Computed values

hexagonal Zr4InC2Bi (No. 187)
functional: DFT-r2SCAN
shear modulus G: 78.0 GPa
modulus of elasticity in tension: 194 GPa
transverse contraction ratio: 0.24
density ρ: 7.96 g cm⁻³
incompressibility K: 126 GPa
A^U: 0.00